Simulation summary

R3m γ-InSe with 3.12% As_Se (As concentration 5.3×10²⁰ cm⁻³), bulk layered crystal, periodic array of neutral dopants, site beside 3 In (in its layer's lower half, along z), at the undoped r2SCAN+rVV10 lattice, a competing form, moved to the site beside 3 In (in its layer's upper half, along z), site symmetry 3m by r²SCAN+rVV10 (remark: not checked against measurements) => energy relative to the preferred form with site symmetry 3m 0.01 eV, mean nearest-neighbor distance of As 2.596 Å, displacement of As from the lattice site 0.17 Å
monoclinic HfO2 in P21/c, S–La complex (S_O–La_Hf), charge 0, spin 1/2, on the O site with 3 Hf at a mean 2.08 Å, about C1 symmetry, nucleus: Hf with 7 O at 2.05 to 2.26 Å and 1 S at 2.74 Å, 2.74 Å from the atom with the most spin by DD-PBE0 on HSE06 geometries (remark: this charge is never the stable one; the isotropic part lacks core polarization) => isotropic ¹⁷⁷Hf hyperfine coupling a -10.7 MHz, axial ¹⁷⁷Hf hyperfine coupling b (A∥ = a + 2b) 0.31 MHz
magnesium- and tungsten-codoped wurtzite AlN, with 12.5% and 4.17% of cation sites occupied, respectively, stress-free, single Al40Mg6W2N48 special quasirandom structure, lowest-barrier path found without constraints for polarization reversal in 48 formula units by r²SCAN+rVV10 (remark: not checked against measurements) => switching barrier 73.6 meV per formula unit
amorphous multicomponent oxide with In, Ga and Zn cations in a mole ratio of 1:3:6, Ga atom (bonded to 5 O; to 4 O without the defect; 3.80 Å from the defect) at interstitial H (charge -1; as H on metal; nearest metals Zn at 1.6 Å, Zn at 1.7 Å, Zn at 2.9 Å, Zn at 3.1 Å and Zn at 3.2 Å) by DFT (r2SCAN) (remark: not checked against measurements; a learned potential made the glass; usually not the lowest form at this charge; includes a lasting rearrangement of the glass; without the cell's charged background, about 0.2 eV higher per unit of positive charge; with the core hole its sign may differ) => initial-state Ga 1s binding-energy shift (relative to its element's mean in the defect-free film) -0.06 eV, initial-state Ga 1s binding-energy shift (relative to the same atom without the defect) -0.07 eV
Mo(110) (clean), band of the symmetric Mo-F stretch of F bonded to three Mo (2 modes per cell) at the reacting site before the step WF4* → WF3* + F* (earlier: WF6 dissociates at its bond to F, then the fragment gives F to the face), computational cell 1.1 nm² in area by r²SCAN+rVV10 (remark: such values missed their lab check in r2SCAN+rVV10) => harmonic wavenumber of the band's lowest mode 409 cm-1, harmonic wavenumber of the band's highest mode 419 cm-1
an extra Si atom in amorphous Ir45Ta55, relaxed from the largest voids, mean over sites by DFT (r2SCAN) (remark: a learned potential made the glass) => Bader charge of Si (at the easiest hop's saddle) 0.19 e, Bader volume of Si (at the easiest hop's saddle) 12.6 Å³, magnetic moment of Si (at the easiest hop's saddle) 0 μB, distance from Si to its nearest atom (at the easiest hop's saddle) 2.31 Å
HfO2:Gd (Pca2₁, 6.25% cation-site substitution, 1.56% of O sites vacant for charge balance), film constrained in plane to the (111) net of the polar phase, biaxially strained by -1%, own lowest-energy orientation, alloy modeled by one Hf30Gd2O63 SQS by HSE06 on r²SCAN+rVV10 geometries (remark: not checked against measurements; 4f levels left out) => highest filled level relative to the polar Pca21 film's (aligned at the anions) 0.00 eV, lowest empty level relative to the polar Pca21 film's (aligned at the anions) 0.00 eV
bare TiN(100) surface, surface Ti atom (bonded to 5 N and H, and to B of the adsorbate; 0.1 Å below the adsorbate-free surface's top heavy atom) beside the adsorbed product of the step BH3 → BH2* + H*, areal coverage of 0.86 per square nanometer by r²SCAN+rVV10 (remark: the product may have lower forms) => shortest bond length Ti-N 2.03 Å, longest bond length Ti-N 2.21 Å, bond length Ti-H 2.12 Å, bond length Ti-B (to the adsorbate) 2.50 Å
WOF3 on the Si-terminated tetragonal WSi2(112) surface at an initial O coverage of 12.1 atoms/nm², slab area 1.24 × 10⁻¹⁴ cm² per cell by RPBE//rev-vdW-DF2 (remark: the same calculation in rev-vdW-DF2 missed its lab check on clean surfaces; the surface itself rearranges; the layer rearranges into a higher form than its reference, and a lower one may exist; an adsorbed state may be short-lived; may include a further rebuilding of the surface) => change in adsorption energy from the clean surface (positive if weaker) 1.95 eV
W substituting for one Si atom in the top layer of Si/Ti-terminated Ti5Si3(0001) by RPBE on rescaled rev-vdW-DF2 geometries (remark: the same calculation in rev-vdW-DF2 missed its lab check on pure metals) => substitution energy (W taken from solid W, Si returned to solid Si) 3.06 eV
HfZrO4 in Pc, La on Hf's site next to Ta on Hf's site, polar orthorhombic phase, Hf and Zr in alternate (001) planes, charge -1, spin 1/2, about C1 symmetry, nucleus: Zr with 7 O at 2.04 to 2.26 Å, 3.45 Å from the atom with the most spin by DD-PBE0 on HSE06 geometries => net spin on the atom (in its Voronoi cell) 0.012 electrons
Al3Os2 in I4/mmm, freestanding [100]-oriented nanowire, 1.5 nm in diameter,, Al24Os16 per period, 40 atoms in total by RPBE on rescaled r²SCAN geometries (remark: functionals differ widely on its moments; its moments gain little, and may vanish with more k-points) => density of states at the Fermi level 0.574 states/(eV atom)